CH3CH2OH* decomposition to CH2CH2OH* and H* on the (0001) face of ruthenium carrying 2.5 acetylacetonate groups per square nanometer (1.59 nm² cell, acac: acetylacetonate) was studied in harmonic transition-state theory on optB88-vdW//rev-vdW-DF2 (remark: the same calculation in rev-vdW-DF2 missed its lab check on clean surfaces' barriers), where its log10 k_f(200 °C) in s⁻¹ equals 4.8, its log10 k_f(300 °C) in s⁻¹ equals 6.1, its log10 k_f(400 °C) in s⁻¹ equals 7.0 and its 300 °C reverse rate constant per site at unit coverages, log10(k/s⁻¹) equals 7.6.

The band of the Hf-O stretch of OH bonded to Hf (mixed with the Hf-O stretch of O bonded to Hf and Si; the lower in wavenumber of 2 such; one mode per cell) at the reacting site after the step Hf-O-H* + SiH(NMe2)3 → Hf-O-SiH(NMe2)2* + HNMe2 (earlier: HfCl4 binds at O-H and loses Cl as HCl, then H2O replaces the grafted group's Cl with OH, releasing HCl (three times)) on α-cristobalite SiO2(101) with a single-silanol density of 4.9 nm⁻² (1.6 nm² cell) was studied in DFT (PBEsol) (remark: such values missed their lab check in r2SCAN+rVV10; the product may have lower forms; less sure, as it couples to atoms that were held), where its harmonic frequency equals 507 cm-1.

Within r2SCAN+rVV10, a T-phase (P42/nmc) HfO2 (101) film with 6 layers of metal ions and vacuum on both sides (indexed on a 3.6 × 3.6 × 5.2 Å cell, with 2 H2O taken up on each face, doped with 1 Al for Hf and 1 interstitial H per 45 Å² cell, dopants in the second cation layer at the face with the lower vacuum level before doping) (remark: not checked against measurements; the doped film is only metastable; sensitive to the arrangement of H) is found to have a dopant-induced mean bond-vector change of cation layer 1 (layers counted from the face with the higher vacuum level prior to doping) of 0.02 Å, a dopant-induced mean bond-vector change of cation layer 2 (layers counted from the face with the higher vacuum level prior to doping) of 0.07 Å, a dopant-induced mean bond-vector change of cation layer 3 (layers counted from the face with the higher vacuum level prior to doping) of 0.22 Å, a dopant-induced mean bond-vector change of cation layer 4 (layers counted from the face with the higher vacuum level prior to doping) of 0.37 Å, a dopant-induced mean bond-vector change of cation layer 5 (layers counted from the face with the higher vacuum level prior to doping) of 0.53 Å and a dopant-induced mean bond-vector change of cation layer 6 (layers counted from the face with the higher vacuum level prior to doping) of 0.62 Å.

Within HSE06 on r2SCAN geometries, an O atom (bonded to 3 Ga; 2.85 Å from the defect) at interstitial H (charge +1; as a hydroxyl; nearest metals Ga at 2.5 Å, Ga at 2.6 Å, Ga at 2.6 Å, Ga at 3.1 Å and Ga at 3.2 Å) in amorphous In-Ga-Zn oxide (In:Ga:Zn = 1:4:1) (remark: such values missed their lab check; a learned potential made the glass) is found to have a ¹⁷O QCC (C_Q) of 5.18 MHz.

A Cl atom (bonded to Hf; accepting an H bond from N; one of 2 alike) of intact adsorbed HfCl4 on GaN(10-10), with one NH2 on each top Ga and one H on each top N (coverage 1.01 per nm²) was studied in r2SCAN+rVV10, where its r(Cl-Hf) equals 2.45 Å, its acceptor···H separation in the H bond accepted from N–H equals 2.46 Å and its vertical distance above the highest heavy atom of the adsorbate-free surface equals 1.4 Å.

Mg on Al's site next to Zr on Al's site in α-Al2O3 [R-3c] (charge 0, atom: Mg with 6 O at 1.90 to 2.13 Å, part of the defect) was studied in HSE06 ΔSCF on r2SCAN geometries (remark: such values missed their lab check, which had only other elements; the frozen core may make Mg's shifts 10 to 20% too large), where its Mg 2p binding energy minus that of magnesium substituting for aluminum in charge state -1 equals 0.57 eV.

Within DFT (r2SCAN), the W_Hf–H_i pair in monoclinic hafnium oxide (net spin 1 μB at charge +2 and 2 μB at charge +1, in a metastable form at charge +1) (remark: the spin is unsure; the pair isn't bound at some charges; the host also self-traps holes; such energies were too low in their lab check) is found to have a vertical transition energy for radiative hole capture, initial charge state +1 of 1.71 eV and a vertical photoionisation energy for hole release from charge state +2 of 3.51 eV.

Within DFT (r2SCAN), an O atom (bonded to 2 In and 1 Zn; 3.36 Å from the defect) at interstitial H (charge +1; as a hydroxyl; nearest metals Zn at 2.3 Å, Zn at 2.5 Å, In at 2.7 Å, In at 2.7 Å and In at 2.7 Å) in amorphous In-Zn oxide (In:Zn = 1:2) (remark: such values missed their lab check; a learned potential made the glass) is found to have a ¹⁷O QCC (C_Q) of 2.82 MHz and an asymmetry η_Q of the quadrupole coupling tensor of 0.31.

Within RPBE on r2SCAN geometries, Sb in solid solution in Mo2C (dimolybdenum carbide) [Pbcn] (rich limits set by the pure elements or spontaneous vacancies, ignoring other compounds) (remark: the same calculation in r2SCAN missed its lab check; this route is in doubt) is found to have an activation energy for Mo-vacancy-mediated diffusion at equilibrium under Mo-rich conditions, referenced to the most stable site of 4.46 eV and an activation energy for Mo-vacancy-mediated diffusion at equilibrium under C-rich conditions, referenced to the most stable site of 4.18 eV.

Within DFT (r2SCAN), an In atom (bonded to 4 O and 1 H; to 5 O without the defect; 1.94 Å from the defect) at an O vacancy holding one H (charge +1; as H on metal; the missing O was bonded to 3 In; nearest metals In at 1.9 Å, In at 2.0 Å, In at 2.1 Å, Zn at 3.5 Å and In at 3.5 Å) in amorphous In-Zn oxide (In:Zn = 5:1) (remark: such values missed their lab check, which had only other elements; a learned potential made the glass) is found to have a ¹¹⁵In C_Q of -170 MHz and an asymmetry η_Q of the quadrupole coupling tensor of 0.74.

Within RPBE on r2SCAN geometries, vacancy-mediated bismuth diffusion in NiAl (nickel monoaluminide) [Pm-3m] (starting from Bi on Ni's site and a vacancy of Ni, whose lowest pair has Bi moved to Al's site, rich limits set by the pure elements or spontaneous vacancies, ignoring other compounds) (remark: the same calculation in r2SCAN missed its lab check; may not be converged with the cell's size; an upper bound; diffusion in real samples may be far faster) is found to have a diffusion activation energy at the equilibrium vacancy concentration under Ni-rich conditions of 2.64 eV and a diffusion activation energy at the equilibrium vacancy concentration under Al-rich conditions of 1.60 eV.

An O atom (neighbours Zn at 2.04 Å (which has 4 O), Ga at 2.07 Å (5 O), In at 2.17 Å (5 O), In at 2.24 Å (6 O)) in amorphous InGaZnO_x (In/Ga/Zn molar ratio 1/3/6) (defect-free, quenched sample 6, 1 eV broadening, energy scale calibrated to ZnO's measured peak) was studied in r2SCAN with half a core hole (remark: not checked against measurements; a learned potential made the glass), where its O K-edge absorption cross section at the 1st of 2 peaks equals 1.31 Mb and its X-ray absorption cross-section σ at the 2nd of 2 O K-edge peaks equals 0.50 Mb.

Within transition-state theory with Eckart tunneling on ωB97M-V//ωB97X-D3(BJ), the ligand-exchange pathway from Pt(CH3)2(CO)2 + AlH3 to PtH(CH3)(CO)2 + AlH2(CH3) in the gas phase (remark: not checked against measurements; a lower saddle may exist; overstated, as the saddle lies below the reactants) is found to have a log10 k at 100 °C (high-pressure limit, k in cm³ molecule⁻¹ s⁻¹) of -10.2, a log10 k at 200 °C (high-pressure limit, k in cm³ molecule⁻¹ s⁻¹) of -10.9, a log10 k at 300 °C (high-pressure limit, k in cm³ molecule⁻¹ s⁻¹) of -11.4 and a log10 k at 400 °C (high-pressure limit, k in cm³ molecule⁻¹ s⁻¹) of -11.7.

Within harmonic transition-state theory on optB88-vdW//rev-vdW-DF2, the reaction Mo(PhEt)* + O* → Mo* + cyclo[C(CH2CH3)(O)CHCHCHCHCH]* on Mo(321) (PhEt: ethylbenzene) (remark: the same calculation in rev-vdW-DF2 missed its lab check on barriers; an adsorbate's ring lies on the surface, and has nearly left its metal; the saddle is only one stage's, and another may be higher; the barrier may be too low, as DFT didn't follow the whole path; DFT didn't follow the whole path) is found to have a log10 of the forward rate constant in site⁻¹ s⁻¹ at 200 °C and unit coverages of -13.1, a log10 of the forward rate constant in site⁻¹ s⁻¹ at 300 °C and unit coverages of -8.6 and a log10 of the forward rate constant in site⁻¹ s⁻¹ at 400 °C and unit coverages of -5.4.

the homogeneous gas-phase protolytic reaction between TiF4 and CH3CH2OH producing Ti(CH3CH2O)F3 and HF was studied in PBE0-D3(BJ)//ωB97X-D3(BJ) (remark: the same calculation in ωB97M-V missed its lab check on activation energies; the saddle lies below the separated products), where its Δ‡H at 298 K (singlet PES, referenced to separated reactants) equals 12.0 kJ/mol.

Within HSE06 on r2SCAN geometries, a Zn atom (bonded to 4 O; 3.07 Å from the defect) at an O vacancy with one H 2.6 Å away (charge -1; as H on metal; the missing O was bonded to 3 In and 1 Zn; the metals nearest to the vacant site are Ga at 1.7 Å, In at 1.7 Å, In at 2.5 Å, In at 2.9 Å and Zn at 3.2 Å) in amorphous InGaZnO_x (In/Ga/Zn molar ratio 4/1/1) (remark: such values missed their lab check; a learned potential made the glass; metals trap two of the electrons, and in HSE06 such forms are almost never as stable as charge +1) is found to have a C_Q(⁶⁷Zn) of -14.1 MHz.

Within DFT (r2SCAN), La on Hf's site next to a vacancy of O in HfZrO4 [Pc] (polar orthorhombic phase, Hf and Zr in alternate (001) planes, charge +1, on the O site with 2 Hf at 2.04 to 2.13 Å and 1 Zr at 2.17 Å) is found to have a mean Bader charge per atom for 2 O atoms lying 3.0 Å from the defect center of -1.33 e, a Bader charge of one Zr atom 3.1 Å from the defect center of 2.61 e, a Bader charge of one O atom 3.1 Å from the defect center of -1.36 e, a mean Bader charge per atom for 2 O atoms lying 3.3 Å from the defect center of -1.33 e, a Bader charge of one O atom 3.4 Å from the defect center of -1.33 e and a Bader charge of one O atom 3.7 Å from the defect center of -1.35 e.

The vanadium interstitial in NiSi2 (nickel disilicide) [Fm-3m] was studied in optB86b-vdW on r2SCAN geometries (remark: not checked against measurements), where its V defect formation energy (reference: elemental bulk V) equals -0.53 eV.

the aqueous cleavage of the Si-Ge bond of SiF3-Ge(GeH3)3 (a cluster model of SiGe) by OH⁻ (3 further explicit waters, etchant at 1 mol/L, associative path) was studied in ωB97M-V/SMD//B3LYP-D4 (remark: this method missed its lab check; the change with temperature is unreliable; rough, as its top isn't a saddle; ωB97M-V's barriers for Ge and SiGe are far above those from measured etch rates), where its overall free-energy barrier ΔG‡ (80 °C, largest climb from the reactants or any earlier minimum) equals 47.9 kJ/mol and its common logarithm of the transition-state theory (TST) rate per bond per second in 1 molar etchant at 80 °C equals 5.8.

Within LAK on r2SCAN geometries, a Zn atom (neighbours O at 2.04, 2.06, 2.09, 2.16 and 2.19 Å; nearest metal Ga at 2.93 Å; 5.68 Å from the defect) at an O vacancy holding one H (charge 0; as H on metal; the missing O was bonded to 2 Ga and 1 Zn; nearest metals Ga at 1.8 Å, Ga at 2.0 Å, Zn at 2.4 Å, Ga at 3.6 Å and Ga at 3.6 Å) in amorphous Ga-Zn-O with Ga:Zn = 2:1 (remark: not checked against measurements; a learned potential made the glass; it may ionize in a larger cell; the isotropic part lacks core polarization; this form is never the stable one in HSE06) is found to have an isotropic value of the ⁶⁷Zn hyperfine A tensor of 35.9 MHz, a ⁶⁷Zn HFC tensor principal value of least magnitude of 34.8 MHz, a principal ⁶⁷Zn hyperfine coupling constant of intermediate magnitude of 35.3 MHz and a ⁶⁷Zn HFC tensor principal value of greatest magnitude of 37.6 MHz.

Within hybrid DFT (HSE06), Ni on Zr's site in monoclinic ZrO2 [P21/c] (charge -2, spin 1, about C1 symmetry, nucleus: O with 3 Zr at 2.11 to 2.22 Å and 1 Ni at 2.31 Å, 2.31 Å from the atom with the most spin) is found to have an isotropic ¹⁷O hyperfine constant A_iso of -10.7 MHz, an anisotropic part b of the ¹⁷O hyperfine interaction (A∥ = a_iso + 2b) of -2.40 MHz, a ¹⁷O quadrupole coupling constant of -0.77 MHz, an asymmetry of the EFG tensor of 0.45, a ∫(ρ↑ − ρ↓) dV over the atom's Voronoi cell of 0.021 electrons and a s contribution to the site's PAW-sphere spin magnetisation of 0.002 electrons.

The reaction MoOCl4 → MoOCl3* + Cl* (dissociative adsorption) on bare Pt(111) (1.07 nm² cell) was studied in r2SCAN+rVV10 (remark: its electronic state is in doubt; the path was followed in a higher electronic state), where its change in zero-point energy from the separated reactants to the product equals 0.00 eV.

Within RPBE + dilute-defect thermodynamics with r2SCAN vibrations, Ta_Al antisite paired with an Al interstitial in Al3Ta (tantalum trialuminide) [I4/mmm] (lowest such form found, D022 structure) (remark: not checked against measurements) is found to have a log10 of the equilibrium defect concentration per lattice site at 400 °C in the stoichiometric crystal of -34.0, a log10 of the equilibrium defect concentration per lattice site at 400 °C with 0.2 at.% excess Al of -39.5 and a log10 of the equilibrium defect concentration per lattice site at 400 °C with 0.2 at.% excess Ta of -29.8.

Within DFT (r2SCAN), an In atom (bonded to 6 O; 3.37 Å from the defect) at interstitial H (charge -1; as H on metal; nearest metals In at 1.8 Å, In at 2.0 Å, Zn at 2.9 Å, Zn at 3.1 Å and In at 3.4 Å) in amorphous In-Zn-O with In:Zn = 2:1 (remark: such values missed their lab check, which had only other elements; a learned potential made the glass; usually not the lowest form at this charge) is found to have a ¹¹⁵In C_Q of 95 MHz and an asymmetry η_Q of the quadrupole coupling tensor of 0.39.